Computed values

Within PBEsol on HSE06 geometries, O on N's site next to interstitial H in Si2N2O (Cmc21) (charge +1, spin 1/2, about C1 symmetry) (remark: this charge is never the stable one) is found to have a combined contribution of all hydrogen atoms to the net spin magnetisation of 0.82 electrons, a combined contribution of all nitrogen atoms to the net spin magnetisation of 0.10 electrons, a combined contribution of all oxygen atoms to the net spin magnetisation of 0.07 electrons and a combined contribution of all silicon atoms to the net spin magnetisation of 0.01 electrons.
Within rev-vdW-DF2, CH3O adlayer on the Hf/N-terminated HfN(100) surface (lateral cell area: 1.03 nm²) (remark: not checked against measurements; the surface itself rearranges; the program warned about an electronic state; may be far too high, as forms that rebuild the surface were set aside) is found to have a mean energy of formation per adspecies at a surface density of 12.7 nm⁻², relative to CH4(g), H2O(g) and H2(g) of 0.15 eV.
Within LC-ωPBE-D3(BJ)/SMD//B3LYP-D4, the aqueous cleavage of the Zn-O bond of Zn(OH)(H2O)2-OGa(OH)2(H2O) (a cluster model of an oxide of In, Ga, Zn or Sn, such as IGZO or ITO) by oxalic acid (3 additional explicit waters, etchant concentration 1 mol/L, via initial coordination of the entering group to the metal) (remark: this method missed its lab check; the change with temperature is unreliable; the metal has fewer neighbors than in many solids, so may react far more easily than its film; the metal may hold too few waters; ωB97M-V's barriers on metals are below measured ones; forms with a further bridge, which can be much lower, were left out) is found to have a log10 of the pseudo-first-order Eyring rate constant per bond in s⁻¹ at 80 °C and 1 mol/L etchant of 8.8.
the Si-terminated (210) surface of TiSi (indexed with b < c < a) with a layer of adsorbed C atoms (lateral cell area: 0.97 nm²) was studied in optB88-vdW//rev-vdW-DF2 (remark: not checked against measurements), where its ΔEf per adsorbate at 1.0 nm^-2 vs. CH4(g) and H2(g), mean equals 1.96 eV.
The reaction SiHCl3(g) → SiCl3* + H* (dissociative adsorption; SiCl3 goes to the Ge atom and H to the Si atom) at neighbouring atoms of two dimers in one row (bare Si and bare Ge) on bare Si(001)-2×1 surface (lateral cell area of 2.36 nm²) was studied in transition-state theory on HSE06-D3(BJ)//r2SCAN+rVV10 (remark: r2SCAN+rVV10 missed its lab check on barriers; the path was followed in a higher electronic state), where its lg(r/s⁻¹) per free surface site, gas → TS, 1 Torr, 400 °C equals 1.9, its lg(r/s⁻¹) per free surface site, gas → TS, 1 Torr, 600 °C equals 1.8, its lg(r/s⁻¹) per free surface site, gas → TS, 1 Torr, 800 °C equals 1.8, its lg(r/s⁻¹) per free surface site, gas → TS, 1 Torr, 1000 °C equals 1.8, its log k (base 10, s⁻¹) referenced to the adsorbed state, T = 400 °C equals 8.7 and its log k (base 10, s⁻¹) referenced to the adsorbed state, T = 600 °C equals 9.4.
tetragonal (P42/nmc) ZrO2 with Ba on 6.25% of the cation sites and W on 6.25% of the cation sites (stress-free, one quasi-random Zr28Ba2W2O64 cell) was studied in r2SCAN+rVV10 (remark: this method missed its lab check; the tetragonal cell is distorted, and is tetragonal only on average), where its direction-averaged clamped-strain static permittivity equals 40.5, its lowest principal static dielectric constant at constant strain equals 24.0, its intermediate principal static κ at fixed strain equals 44.2 and its highest principal component of the static clamped-strain permittivity equals 53.3.
Within r2SCAN with semicore states, an O atom (bonded to 1 In and 3 Zn at 1.93 to 2.22 Å) in amorphous In-Ga-Zn oxide (In:Ga:Zn = 3:1:2) (defect-free, quenched sample 6) (remark: such values missed their lab check; a learned potential made the glass) is found to have a C_Q (e²qQ/h) of ¹⁷O of -2.41 MHz.
the gas-phase protolysis SiF4 + CH3OH → SiF3OCH3 + HF was studied in ωB97X-D3(BJ), where its r_Si–O (new bond in product 1) equals 1.60 angstrom, its Mayer bond order (MBO) of the newly formed Si–O bond in the first product equals 1.29, its Hirshfeld partial charge on the Si atom of the first product equals 0.64 e, its H–F internuclear separation for the new bond in the second-listed product equals 0.93 angstrom and its Mayer bond order (MBO) of the newly formed H–F bond in the second product equals 0.97.
Within HSE06 on r2SCAN geometries, an O atom (bonded to 2 In and 2 Zn; to 3 In and 1 Zn without the defect; 2.19 Å from the defect) at an O vacancy (charge +2; the missing O was bonded to 1 In, 1 Ga and 1 Zn; nearest metals Zn at 2.2 Å, In at 2.2 Å, Ga at 2.3 Å, Zn at 3.3 Å and In at 3.4 Å) in amorphous InGaZnO_x (In/Ga/Zn molar ratio 4/2/3) (remark: such values missed their lab check; a learned potential made the glass) is found to have a C_Q (e²qQ/h) of ¹⁷O of -3.56 MHz.
Within HISS, nitrogen vacancy near the Si3N4/Si(001) interface (a-Si3N4 side, 2.1 Å from interface 1, site with 3 Si nearest neighbors) (remark: one site in one model; the same calculation in HSE06 missed its lab check) is found to have an energy of the +1/0 charge transition level above the valence-band maximum of silicon of 0.74 eV.
Within transition-state theory on r2SCAN+rVV10, the reaction C4H12NOSi* + H* → C4H13NOSi at a full inhibitor layer of bis(dimethylamino)dimethylsilane (bound by SiMe2(NMe2)2 + H* → SiC4H12N* + C2H7N; 2.1 per nm²) on amorphous SiO2 with 4.1 OH per nm² (1.45 nm² cell) (remark: this method missed its lab check on layers' densities and losses; a lower path may exist; one patch of a glass that a learned potential made; the products lie above the transition state; the slab has a lower form) is found to have an Arrhenius Ea of the forward reaction at 250 °C of 1.66 eV, a log10 A_fwd (pre-exponential in s⁻¹, T = 250 °C) of 12.8 and a log10 of the forward rate constant in s⁻¹ at 250 °C of -3.2.
An In atom (bonded to 6 O; 3.16 Å from the defect) at an O vacancy holding one H (charge -1; as H on metal; the missing O was bonded to 1 In and 3 Zn; nearest metals Zn at 1.5 Å, Zn at 2.0 Å, Zn at 2.1 Å, In at 2.1 Å and In at 3.5 Å) in amorphous indium zinc oxide with an atomic In:Zn ratio of 1:3 was studied in HSE06 on r2SCAN geometries (remark: such values missed their lab check, which had only other elements; a learned potential made the glass; it may ionize in a larger cell; metals trap two of the electrons, and in HSE06 such forms are almost never as stable as charge +1), where its ¹¹⁵In nuclear quadrupole coupling constant (C_Q) equals -359 MHz.
atomic I adsorbed on Si-terminated C54-TiSi2(111) was studied in detailed balance with unit sticking on RPBE//rev-vdW-DF2 (remark: the same calculation in rev-vdW-DF2 missed its lab check on binding energies), where its log10 of the rate constant for desorption in s⁻¹ at 200 °C equals -6.7, its log10 of the rate constant for desorption in s⁻¹ at 300 °C equals -3.1 and its log10 of the rate constant for desorption in s⁻¹ at 400 °C equals -0.6.
Ru(PhEt) adsorbed on Ru(0001) (PhEt: ethylbenzene) was studied in rev-vdW-DF2, where its net charge of the adsorbed species by Bader analysis equals 0.20 e, its work function change upon adsorption at one adsorbate per 1.02 nm² equals -1.32 eV and its maximum harmonic vibrational wavenumber of the adsorbate equals 3114 cm-1.
Within r2SCAN meta-GGA, a Zn atom (bonded to 4 O at 1.90 to 1.99 Å) in amorphous InGaZnO_x (In/Ga/Zn molar ratio 5/1/3) (defect-free, melt-quenched sample 1) (remark: such values missed their lab check; a learned potential made the glass) is found to have a QCC C_Q for Zn-67 of -15.5 MHz and a quadrupole asymmetry parameter η of 0.77.
A Ga atom (neighbours O at 1.80, 1.82 and 1.87 Å; H at 1.69 Å; nearest metal Zn at 3.08 Å; 1.69 Å from the defect) at an O vacancy holding two H (charge +2; as one H on metal and a hydroxyl; the missing O was bonded to 2 Ga and 1 Zn; nearest metals Ga at 1.8 Å, Ga at 1.9 Å, Zn at 2.3 Å, Zn at 2.7 Å and Zn at 3.6 Å) in amorphous gallium zinc oxide with an atomic Ga:Zn ratio of 1:2 was studied in r2SCAN meta-GGA (remark: such values missed their lab check; a learned potential made the glass), where its ⁷¹Ga NMR quadrupolar coupling parameter C_Q equals 19.5 MHz and its quadrupole asymmetry parameter η equals 0.62.
C on Al's site in zinc-blende AlAs (F-43m) (charge -1, no free-carrier scattering, 1e20 defects/cm³) was studied in r2SCAN + T-matrix and Boltzmann transport (remark: this method missed its lab check on dopants that give free carriers), where its LTC at 300 K with the defect modelled solely by its mass difference ΔM equals 91.2 W/m-K.
the gas-phase dissociative ionization e⁻ + SiF3(OSiMe3) → SiF2(OSiMe3) + F⁺ + 2 e⁻ was studied in r2SCAN-D4//ωB97X-D3(BJ) (remark: not checked against measurements), where its thermochemical threshold at 0 K equals 24.42 eV.
ring-opening reaction of cyclo[C(CH3)(NCH3)N(CH3)Si]* to adsorbed SiC(CH3)(NCH3)2 over Ir(111) was studied in harmonic transition-state theory on optB88-vdW//rev-vdW-DF2 (remark: the same calculation in rev-vdW-DF2 missed its lab check on barriers; only an estimate, as no saddle converged; further bonds break past the saddle), where its log10(kf/s⁻¹) at 200 °C equals -10.6, its log10(kf/s⁻¹) at 300 °C equals -6.4 and its log10(kf/s⁻¹) at 400 °C equals -3.5.
Within CCSD(T)//PBE0-D3(BJ), the gas-phase reaction MoCl6 + H2O → MoCl5(OH) + HCl (remark: not checked against measurements) is found to have an enthalpy change of the reaction at 298 K of -11.3 kJ/mol.
Within r2SCAN+rVV10//rev-vdW-DF2, the reaction 2/3 Ru3(CO)12(g) + Si3H8(g) → Ru2Si3(s) + 8 CO(g) + 4 H2(g) (remark: this method missed its lab check, putting depositions too far uphill) is found to have a ΔE_elec of reaction of 3.01 eV, a ΔrG at 200 °C, pi = 1 bar for every gas of -4.01 eV, a ΔrG at 300 °C, pi = 1 bar for every gas of -5.34 eV and a ΔrG at 400 °C, pi = 1 bar for every gas of -6.65 eV.
Within scalar-relativistic Hartree-Fock, a single gas-phase pair of neutral Zr and Pd atoms (state: lowest found, energy reference: free atoms) (remark: not checked against measurements) is found to have an energy relative to the separated atoms at R = 2.2 Å of -0.034 eV.
Within DD-RSH-CAM, boron at the oxygen position in normal spinel magnesium aluminate is found to have a 0–0 transition energy for hole capture starting from charge state +2 of 5.38 eV, a lattice relaxation energy for hole capture by the +2 charge state of 1.74 eV, a ⟨ħω⟩ (h⁺ capture, initial q = +2) of 93 meV, a HR factor S, lower limit (h⁺ capture, charge state +2) of 18.6, a classical hole capture barrier (q = +2) of 1.90 eV and a PL band maximum ħω_max for radiative capture of a VBM hole in charge state +2 of 3.64 eV.
Off-center N on Al's site in OsAl (Pm-3m) was studied in PBEsol + defect scattering theory (remark: not checked against measurements; may not be converged with the cell's size; spin-orbit coupling would change it), where its dρ_0/dc (c → 0) equals 5.45 μΩ cm per at.%.
Within r2SCAN + Boltzmann transport with a constant relaxation time, SnPtY (#62) (r2SCAN-optimized geometry with lattice parameters b < a < c) (remark: this method missed its lab check on Hall coefficients for a constant mean free path; a component's sign depends on the scattering that is assumed; so anisotropic that a polycrystal's value can lie far from the mean) is found to have a weak-field ordinary Hall coefficient at 295 K with the magnetic field along the a axis of 8.42 ×10⁻¹⁰ m³/C, a 295 K ordinary Hall coeff. (low field, B along b, − for electrons, + for holes) of 0.473 ×10⁻¹⁰ m³/C, a weak-field ordinary Hall constant at 295 K for a c-axis field (positive if hole-like) of 4.77 ×10⁻¹⁰ m³/C and a direction-averaged initial slope dρ_H/dB of the ordinary Hall resistivity at 295 K (negative if electron-like) of 4.55 ×10⁻¹⁰ m³/C.
Mn adatom on free-standing 1L 1H-MoSe2 with a V_Mo + 3V_Se defect complex of adjacent sites, cut from the upper face (adsorbed from above, 77-atom sheet supercell) was studied in HSE06+rVV10 on r2SCAN+rVV10 geometries, where its E_HOMO vs. vacuum level on the side with the atom equals -5.66 eV and its LUMO level, with the atom-side vacuum level as zero equals -4.74 eV.
Within HISS, sulfur at the oxygen position in corundum (alumina) (total magnetization (μB): 1 for q = +3, 0 for q = +2, metastable minimum for q = +3) (remark: one charge is never the lowest (negative U)) is found to have a mass-weighted atomic displacement between the relaxed +3 and +2 charge states of 2.65 amu^½ Å and a ΔR_max between charge states +3 and +2 of 0.35 angstrom.
Off-center Si on Nb's site in NbSi2 (P6222) was studied in RPBE + defect scattering theory (remark: not checked against measurements), where its direction-averaged residual resistivity per atomic percent in the dilute limit equals 58.6 μΩ cm per at.%.
the gas-phase reaction SbCl3(OH2) → SbCl3 + H2O was studied in CCSD(T)//PBE0-D3(BJ) (remark: not checked against measurements; a ligand is only loosely held), where its reaction enthalpy for bond cleavage at 298 K equals 25.7 kJ/mol.
MoO(OH)* → MoO* + OH* on hex. MoSi2(10-11) (Si-term.) was studied in harmonic transition-state theory on optB88-vdW//rev-vdW-DF2 (remark: the same calculation in rev-vdW-DF2 missed its lab check on barriers; the barrier may be far too high, as the path may not begin at the reactant's lowest pose), where its log10(kf/s⁻¹) at 200 °C equals 1.8, its log10(kf/s⁻¹) at 300 °C equals 3.8, its log10(kf/s⁻¹) at 400 °C equals 5.2 and its log₁₀(k_−1/s⁻¹), reverse step, per site with θ = 1 for each reacting adsorbate, T = 300 °C equals 5.7.
Re substituting for Ti in amorphous Ti42C17N41 (averaged over sites) was studied in RPBE on r2SCAN geometries (remark: not checked against measurements; a learned potential made the glass), where its substitutional energy with respect to bulk rhenium and bulk titanium equals 3.18 eV.
the gas-phase ion-pair formation e⁻ + ZnH(OMe) → ZnH⁻ + OCH3⁺ (rearranged) + e⁻ was studied in CCSD(T)//ωB97X-D3(BJ) (remark: not checked against measurements), where its thermochemical threshold at 0 K equals 10.17 eV.